First-principles data

[HISS] CaPd4In2 (101) surface (space group I4/mcm), thickness t = 11.6 Å: density of electronic states g(E) within roughly 0.2 eV on either side of the Fermi level = 0.339 states/eV per atom
[PBEsol] NiAs-type AlP (space group P63/mmc), Co_Al center, 1 out of 18: density of electronic states g(E) within roughly 0.4 eV on either side of the Fermi level = 0.227 states/eV per atom
[HSE06] Ba2LaRuO6 (space group R-3), Ta_Ba center, 1 out of 6: net spin magnetic moment per cell = 6 Bohr magnetons, maximum local spin moment = 1.159 Bohr magnetons
[r²SCAN] Sc2RuGeSi (010) surface (space group C2/m), thickness t = 4.0 Å: density of electronic states g(E) within roughly 0.2 eV on either side of the Fermi level = 0.838 states/eV per atom
[r²SCAN+rVV10] Pb4Sn4Se2SbTe5 (space group Cm), large pair separation: energy change ΔE on forming the pair from isolated defects = 0.273 eV
[PBEsol] LaYPdCu (space group F-43m): density of electronic states g(E) within roughly 0.4 eV on either side of the Fermi level = 0.782 states/eV per atom
[PBEsol] ScInAl2N4 (space group P3m1), O_N center (site 1 of 8), 1 out of 32 (remark: doubtful): ΔE_sub = -2.2 eV
[r²SCAN+rVV10] MoSi2-type Ti2Pd (space group I4/mmm): density of electronic states g(E) within roughly 0.4 eV on either side of the Fermi level = 0.682 states/eV per atom
[PBEsol] ZrAlMoN3 (space group I4mm): density of electronic states g(E) within roughly 0.4 eV on either side of the Fermi level = 0.399 states/eV per atom
[PBEsol] Sr3SSe2 (space group P-3m1): hole effective mass (harmonic mean over directions) = 0.463 m₀, shear modulus (VRH average) = 30.86 GPa, isotropic Young's modulus in the Voigt–Reuss–Hill (VRH) scheme = 76.20 GPa, elastic constant C11 = 86.52 GPa, elastic constant C12 = 24.48 GPa
[PBEsol] AuGaS2 (space group R-3m): electron effective mass m* = 0.24 m₀
[r²SCAN+D3(BJ)-ATM] Ti4VGa5 (101) surface (space group P4/mmm), thickness t = 8.1 Å (remark: doubtful): calculated VBM–CBM gap = 0.0 eV
[vdW-DF3-opt2] BaRh2Zn2 (100) surface (space group I4/mmm), thickness t = 6.7 Å (remark: doubtful: it includes the strain energy of another functional's geometry): γ_surf = 1.2 J/m2
[r²SCAN+rVV10] Tl2MnCl2Br4 (101) surface (space group I4/mmm), thickness t = 5.7 Å: calculated VBM–CBM gap = 1.0 eV
[PET-OMAD-S (machine-learned potential)] Ag2SnS2Se (space group Cmc21): formation energy per atom = -0.2 eV per atom
[PBEsol] ScTa2Ru (space group Immm): formation energy per atom = -0.2 eV per atom
[PBEsol] Sc8CAs3S3 (space group R-3m), P_As center, 1 out of 6: density of electronic states g(E) within roughly 0.4 eV on either side of the Fermi level = 0.510 states/eV per atom
[HSE06] Cs2AgRhF6 (110) surface (space group Fm-3m), thickness t = 9.3 Å: calculated VBM–CBM gap = 2.9 eV
[evGW0@PBEsol] CdBr2 (space group P63mc), sheet, 2 layers: calculated VBM–CBM gap = 5.4 eV [measured: bulk CdBr2 (R-3m): band gap 4.47 eV]
[PBEsol] Co4AsSb3 (space group Pmm2), Co_Sb^0 center (site 2 of 3), 32-site supercell: density of electronic states g(E) within roughly 0.4 eV on either side of the Fermi level = 0.836 states/eV per atom, degree of spin polarisation around E_F = -13.10 %, net spin magnetic moment per cell = 3.533 Bohr magnetons, maximum local spin moment = 1.969 Bohr magnetons
[HISS] Sc3Rh2In3 (space group P-62m), (10-10) surface, 19.2 Å film (remark: doubtful): density of electronic states g(E) within roughly 0.2 eV on either side of the Fermi level = 0.433 states/eV per atom
[LDA] W5Ir4Ni (110) surface (space group P4/mmm), thickness t = 7.7 Å: density of electronic states g(E) within roughly 0.2 eV on either side of the Fermi level = 0.882 states/eV per atom
[r²SCAN+D3(BJ)] CdHg2S2Se (space group C2), neutral Se vacancy, 24-atom cell: mean outward NN displacement Δr around the defect = -0.471 Å, largest host-atom relaxation distance = 0.583 Å
[MACE-MPA-0 (machine-learned potential)] RhNi2Zn3 (space group P4/mmm): lowest zone-center optical phonon frequency (negative if imaginary) = 106.4 cm^-1
[PBEsol] CuNiCo6Al4 (space group I4/mmm): theoretical density = 7.304 g cm⁻³, average distance from each atom to its closest neighbor = 2.423 Å, unit cell dimension a = 3.993 Å, lattice parameter c = 16.65 Å, average distance d_avg from Cu to the 8 nearest atoms = 2.406 Å, average distance d_avg from Ni to the 8 nearest atoms = 2.406 Å
[HSEsol] Sc3HfAl8 (space group R3m): density of electronic states g(E) within roughly 0.4 eV on either side of the Fermi level = 0.370 states/eV per atom
[r²SCAN-L] Sc4Ag2InAl (space group R-3m), In_Ag^0 center, 32-site supercell: density of electronic states g(E) within roughly 0.4 eV on either side of the Fermi level = 0.791 states/eV per atom
[PBEsol+DMFT] Mn2NiPd (space group P4/mmm): maximum long-time d-shell magnetic moment in the paramagnetic phase = 3.755 Bohr magnetons, instantaneous d-shell moment (maximum over sites) = 3.866 Bohr magnetons
[r²SCAN] ScRhPtZn (110) surface (space group F-43m), thickness t = 8.8 Å: work function Φ = 4.2 eV
[PBEsol] PdAu4Ag4 (001) surface (space group I4/mmm), thickness t = 8.0 Å: work function Φ = 4.8 eV
[r²SCAN] double perovskite Sr2IrCuO6 (100) surface, thickness t = 8.0 Å (remark: not the ground state): average distance from each atom to its closest neighbor = 2.001 Å, distance between the top and bottom atomic planes of the slab = 7.456 Å, shortest nearest-neighbor distance = 1.796 Å
[PBEsol] W2Mo4C5Si (space group P3m1), Sn substituting for Si, 1 in 4: density of electronic states g(E) within roughly 0.4 eV on either side of the Fermi level = 0.404 states/eV per atom